DFT results

Compound, Space group, Case, Method, Result, observed
rhombohedral Be4 Hg1 S1 Te4, "R3m, no. 160", -, r2SCAN, density 5.58 g/cm^3; formation energy ΔEcp relative to the most competing phases 114 meV/atom; atomization energy per atom 3.22 eV per atom, -
V2Al2C, R-3m, -, r2SCAN, density 4.36 g/cm^3; formation energy ΔEcp relative to the most competing phases 42 meV/atom; atomization energy per atom 5.29 eV per atom; total DOS at the Fermi energy 0.47 per eV per atom, -
tetragonal Li2 Ni1 Si1, "P4₂/mmc, no. 131", -, r2SCAN, density 3.67 g/cm^3; formation energy ΔEcp relative to the most competing phases 91 meV/atom; atomization energy per atom 3.41 eV per atom; total DOS at the Fermi energy 0.19 per eV per atom, -
orthorhombic Hg1 Se1, "Cmcm, no. 63", -, r2SCAN+D4, density 7.82 g/cm^3, "Hg1 Se1 (tiemannite, F-43m): density 8.24 g/cm³ (calculated from X-ray cell)"
HfSnO4, Pc, -, r2SCAN, density 8.55 g/cm^3; formation energy ΔEcp relative to the most competing phases 42 meV/atom; atomization energy per atom 6.29 eV per atom, -
orthorhombic Cd11 Ge2 Te11, "Pmm2, no. 25", -, r2SCAN+rVV10, density 5.74 g/cm^3; formation energy ΔEcp relative to the most competing phases 63 meV/atom; atomization energy per atom 2.51 eV per atom, -
TlPd2Se3, P-3m1, -, r2SCAN+rVV10, density 8.00 g/cm^3; formation energy ΔEcp relative to the most competing phases -48 meV/atom; atomization energy per atom 3.65 eV per atom, -
tetragonal Au7 Cu4 Ge1, "P4/mmm, no. 123", -, r2SCAN, density 15.29 g/cm^3; formation energy ΔEcp relative to the most competing phases 52 meV/atom; atomization energy per atom 3.61 eV per atom; total DOS at the Fermi energy 0.29 per eV per atom, -
rhombohedral Hf6 O1, "R3̄, no. 148", -, r2SCAN, density 13.28 g/cm^3; formation energy ΔEcp relative to the most competing phases -23 meV/atom; atomization energy per atom 6.73 eV per atom; total DOS at the Fermi energy 0.26 per eV per atom, -
cubic Mo1 Tc2 W1, "Fm3̄m, no. 225", -, r2SCAN, density 13.12 g/cm^3; formation energy ΔEcp relative to the most competing phases 64 meV/atom; atomization energy per atom 6.47 eV per atom; total DOS at the Fermi energy 1.04 per eV per atom, -
tetragonal Ge1 Mg1 N2, "I4̄2d, no. 122", -, r2SCAN+rVV10, density 4.45 g/cm^3; formation energy ΔEcp relative to the most competing phases 26 meV/atom; atomization energy per atom 4.63 eV per atom, "Ge1 Mg1 N2 (Pna21): density 4.41 g/cm³ (X-ray density, X-ray powder diffraction)"
orthorhombic Al1 O4 Rh1 Zn1, "Imma, no. 74", -, r2SCAN, density 6.03 g/cm^3; formation energy ΔEcp relative to the most competing phases -6 meV/atom; atomization energy per atom 5.15 eV per atom, -
rhombohedral Al3 Ga8 O17 Tl1, "R3m, no. 160", no spin, r2SCAN, density 5.49 g/cm^3; atomization energy per atom 5.22 eV per atom, -
tetragonal Al3 W5, "P4/mmm, no. 123", -, r2SCAN, density 13.48 g/cm^3; formation energy ΔEcp relative to the most competing phases 183 meV/atom; atomization energy per atom 6.26 eV per atom; total DOS at the Fermi energy 0.78 per eV per atom, -
monoclinic Cu2 Ge1 Te3, "Pm, no. 6", -, r2SCAN+rVV10, density 6.25 g/cm^3; formation energy ΔEcp relative to the most competing phases 82 meV/atom; atomization energy per atom 3.34 eV per atom; total DOS at the Fermi energy 0.34 per eV per atom, Cu2 Ge1 Te3 (tetragonal): density 6.05 g/cm³
PaPtGa, F-43m, -, r2SCAN, density 12.14 g/cm^3; formation energy ΔEcp relative to the most competing phases 107 meV/atom; atomization energy per atom 5.78 eV per atom; total DOS at the Fermi energy 0.27 per eV per atom, -
trigonal In2 Te1, "P3̄m1, no. 164", -, r2SCAN+rVV10, density 5.75 g/cm^3; formation energy ΔEcp relative to the most competing phases 81 meV/atom; atomization energy per atom 2.81 eV per atom; total DOS at the Fermi energy 0.21 per eV per atom, In2 Te1 (phase not stated): density 6.47 g/cm³
PtHgSb, F-43m, -, r2SCAN+rVV10, density 12.91 g/cm^3; formation energy ΔEcp relative to the most competing phases 164 meV/atom; atomization energy per atom 3.39 eV per atom; total DOS at the Fermi energy 0.33 per eV per atom, -
cubic Mg₃N₂, -, -, r2SCAN, density 2.74 g/cm^3; formation energy ΔEcp relative to the most competing phases -366 meV/atom; atomization energy per atom 3.86 eV per atom, "density 2.704 g/cm³ (X-ray), cohesive energy 439.58 kcal/mol (0 K)"
monoclinic Cd1 Ge1 In2 N4, "Pc, no. 7", -, r2SCAN, density 6.81 g/cm^3; formation energy ΔEcp relative to the most competing phases 19 meV/atom; atomization energy per atom 3.70 eV per atom, -
Ni5O8, P63mc, -, r2SCAN+U, density 5.10 g/cm^3; formation energy ΔEcp relative to the most competing phases 117 meV/atom, -
monoclinic Bi1 K1 O2, "C2/c, no. 15", -, r2SCAN+rVV10, density 6.31 g/cm^3; formation energy ΔEcp relative to the most competing phases -46 meV/atom; atomization energy per atom 3.84 eV per atom, -
Bi2GeTe4, R-3m, -, r2SCAN+rVV10, density 7.31 g/cm^3; formation energy ΔEcp relative to the most competing phases 22 meV/atom; atomization energy per atom 2.93 eV per atom, "density 7.512 g/cm³ (trigonal, X-ray density)"
rhombohedral Cd1 Te2, "R3̄m, no. 166", -, r2SCAN+rVV10, density 5.98 g/cm^3; formation energy ΔEcp relative to the most competing phases 162 meV/atom; atomization energy per atom 2.30 eV per atom; total DOS at the Fermi energy 0.18 per eV per atom, -
tetragonal Cu2 Mg1 Si1 Te4, "I4̄2m, no. 121", -, r2SCAN+rVV10, density 5.23 g/cm^3; formation energy ΔEcp relative to the most competing phases 25 meV/atom; atomization energy per atom 3.43 eV per atom, -
monoclinic O7 Sr1 W2, "P2₁/c, no. 14", -, r2SCAN, density 7.33 g/cm^3; formation energy ΔEcp relative to the most competing phases 57 meV/atom; atomization energy per atom 6.36 eV per atom, -
tetragonal Bi1 Co2 Sb1 Sc1 Ta1, "I4̄, no. 82", -, r2SCAN, density 10.20 g/cm^3; formation energy ΔEcp relative to the most competing phases 66 meV/atom; atomization energy per atom 4.78 eV per atom, -
monoclinic Dy2 Li1 O6 Ta1, "P2₁/c, no. 14", -, r2SCAN+rVV10, density 8.72 g/cm^3; formation energy ΔEcp relative to the most competing phases 20 meV/atom, -
K3CuO3, P-1, -, r2SCAN+U, density 3.20 g/cm^3; formation energy ΔEcp relative to the most competing phases -2 meV/atom, -
orthorhombic Cu2 Ge1 O3, "Cmc2₁, no. 36", -, r2SCAN+U, density 5.03 g/cm^3; formation energy ΔEcp relative to the most competing phases 107 meV/atom, -
trigonal Ga1 Ge2 Sb1 Te6, "P312, no. 149", -, r2SCAN+rVV10, density 5.84 g/cm^3; formation energy ΔEcp relative to the most competing phases 35 meV/atom; atomization energy per atom 3.03 eV per atom, -
B2 YAg, -, no spin, r2SCAN, density 6.86 g/cm^3; atomization energy per atom 3.82 eV per atom; total DOS at the Fermi energy 0.561 per eV per atom, -